a-InGaO (In:Ga = 1:1), In atom (neighbours O at 2.18, 2.19, 2.22, 2.23 and 2.37 Å; H at 1.76 Å; nearest metal Ga at 3.11 Å; 1.76 Å from the defect) at interstitial H (charge -1; as H on metal; nearest metals In at 1.8 Å, Ga at 2.9 Å, Ga at 3.0 Å, Ga at 3.2 Å and Ga at 3.3 Å) by HSE06 ΔSCF on r²SCAN geometries (remark: not checked against measurements; a learned potential made the glass; usually not the lowest form at this charge; without the cell's charged background, about 0.2 eV higher per unit of positive charge) → XPS chemical shift ΔE_b of the In 3d level relative to its mean in the defect-free film -0.74 eV
amorphous In-Ga-Zn oxide (In:Ga:Zn = 2:3:1), In atom (with a share of the trapped electrons; neighbours O at 2.16, 2.21 and 2.33 Å; H at 1.91 Å; nearest metal Ga at 2.55 Å; 1.74 Å from the defect) at an O vacancy holding one H (charge -1; as H on metal; the missing O was bonded to 2 In, 1 Ga and 1 Zn; nearest metals In at 1.7 Å, Zn at 2.2 Å, Ga at 2.3 Å, In at 3.1 Å and Ga at 3.4 Å) by r²SCAN ΔSCF (remark: not checked against measurements; a learned potential made the glass; it may ionize in a larger cell; metals trap two of the electrons, and in HSE06 such forms are almost never as stable as charge +1; without the cell's charged background, about 0.2 eV higher per unit of positive charge) → XPS chemical shift ΔE_b of the In 3d level relative to its mean in the defect-free film -0.41 eV
a-InGaO (In:Ga = 1:2), In atom (with a share of the trapped electrons; neighbours O at 2.16, 2.23, 2.31, 2.31 and 2.51 Å; nearest metal Ga at 2.61 Å; 3.75 Å from the defect) at interstitial H (charge -1; as a hydroxyl; nearest metals Ga at 2.3 Å, In at 2.5 Å, In at 2.5 Å, In at 2.8 Å and Ga at 3.1 Å) by r²SCAN ΔSCF (remark: not checked against measurements; a learned potential made the glass; metals trap two of the electrons, and in HSE06 such forms are almost never as stable as charge +1; includes a lasting rearrangement of the glass; without the cell's charged background, about 0.2 eV higher per unit of positive charge) → XPS chemical shift ΔE_b of the In 3d level relative to its mean in the defect-free film -0.37 eV
amorphous In-Zn oxide (In:Zn = 1:2), In atom (neighbours O at 2.06, 2.19, 2.22, 2.24 and 2.25 Å; H at 1.84 Å; nearest metal In at 3.02 Å; 1.84 Å from the defect) at an O vacancy holding two H (charge 0; as two H on metals; the missing O was bonded to 2 In and 2 Zn; nearest metals Zn at 1.9 Å, In at 2.4 Å, Zn at 2.6 Å, In at 2.8 Å and Zn at 3.0 Å) by HSE06 ΔSCF on r²SCAN geometries (remark: not checked against measurements; a learned potential made the glass) → XPS chemical shift ΔE_b of the In 3d level relative to its mean in the defect-free film -0.47 eV
amorphous In-Ga oxide (In:Ga = 2:1), In atom (with a share of the trapped electrons; neighbours O at 2.07, 2.17, 2.21 and 2.59 Å; nearest metal In at 2.76 Å; 4.67 Å from the defect) at interstitial H (charge -1; as a hydroxyl; nearest metals Ga at 2.5 Å, In at 2.5 Å, In at 2.9 Å, In at 2.9 Å and Ga at 2.9 Å) by r²SCAN ΔSCF (remark: not checked against measurements; a learned potential made the glass; metals trap two of the electrons, and in HSE06 such forms are almost never as stable as charge +1; includes a lasting rearrangement of the glass; without the cell's charged background, about 0.2 eV higher per unit of positive charge) → XPS chemical shift ΔE_b of the In 3d level relative to its mean in the defect-free film -0.39 eV
a-InZnO (In:Zn = 1:1), In atom (neighbours O at 2.08, 2.08, 2.09 and 2.15 Å; nearest metal Zn at 3.27 Å; 1.75 Å from the defect) at an O vacancy (charge +2; the missing O was bonded to 4 In; nearest metals In at 1.7 Å, In at 2.5 Å, In at 2.7 Å, In at 2.7 Å and Zn at 3.5 Å) by LAK ΔSCF on r²SCAN geometries (remark: not checked against measurements; a learned potential made the glass; the structure isn't a minimum in HSE06; without the cell's charged background, about 0.2 eV higher per unit of positive charge) → XPS chemical shift ΔE_b of the In 3d level relative to its mean in the defect-free film 0.48 eV
InGaZnO4 in the amorphous phase, In atom (with a share of the trapped electrons; neighbours O at 2.15, 2.19, 2.22 and 2.33 Å; nearest metal Ga at 2.68 Å; 4.92 Å from the defect) at an O vacancy holding one H (charge -1; as H on metal; the missing O was bonded to 1 In, 2 Ga and 1 Zn; nearest metals Zn at 1.9 Å, Ga at 1.9 Å, In at 2.5 Å, Ga at 2.9 Å and Ga at 3.1 Å) by HSE06 ΔSCF on r²SCAN geometries (remark: not checked against measurements; a learned potential made the glass; it may ionize in a larger cell; metals trap two of the electrons, and in HSE06 such forms are almost never as stable as charge +1; includes a lasting rearrangement of the glass; without the cell's charged background, about 0.2 eV higher per unit of positive charge) → XPS chemical shift ΔE_b of the In 3d level relative to its mean in the defect-free film -0.54 eV
amorphous Al2O3 on amorphous In3GaZn2O8, In atom (bonded to 5 O at 2.00 to 2.36 Å; 2.2 Å from the defect's centre; 0.2 Å into the amorphous Al2O3 from the interface) at an O vacancy (charge +2; 1.1 Å into the amorphous In3GaZn2O8 from the interface) in a stack by HSE06 ΔSCF (remark: atoms' shifts narrowly missed their lab check; one small model of the interface; includes a wider rearrangement of the stack) → In 3d chemical shift relative to the same atom in the absence of the defect 0.86 eV
amorphous In-Zn oxide (In:Zn = 2:1), In atom (neighbours O at 2.05, 2.07, 2.09, 2.18 and 2.24 Å; nearest metal Zn at 2.90 Å; 2.28 Å from the defect) at an O vacancy (charge +2; the missing O was bonded to 4 In; nearest metals In at 2.1 Å, In at 2.3 Å, In at 2.5 Å, In at 2.6 Å and In at 3.3 Å) by LAK ΔSCF on r²SCAN geometries (remark: not checked against measurements; a learned potential made the glass; without the cell's charged background, about 0.2 eV higher per unit of positive charge) → XPS chemical shift ΔE_b of the In 3d level relative to its mean in the defect-free film -0.11 eV